Simulation summary

When Hf4Zr2MnZn5 in Cm is calculated with HSE12 (remark: doubtful: it includes the strain energy of another functional's geometry), the mixing energy relative to Zr$_6$MnZn$_5$ and Hf$_6$MnZn$_5$ in the Immm structure is 0.193 meV atom⁻¹.